Calculated properties

1. TiSe, (11-20) film, about 8 Å thick: r2SCAN meta-GGA computed band gap E_g 0.00 eV
2. B1 Nb1 Se1 (R-3m), neutral Se vacancy, calculated in a cell of 24 atoms: rev-vdW-DF2 density of electronic states g(E) within roughly 0.4 eV on either side of the Fermi level 0.270 states/eV per atom
3. Ag5SnP2Se8 (P1), close pair: DFT (PBEsol) d_min(Sn–Sn) 3.274 Å
4. Al3Sc6In2GaN12 (P-1): rev-vdW-DF2 harmonic average of the effective mass of holes over crystal directions 0.690 m₀, enthalpy of mixing ΔH_mix from the P2/m end members AlSc2InN4 and AlSc2GaN4 6.278 meV per atom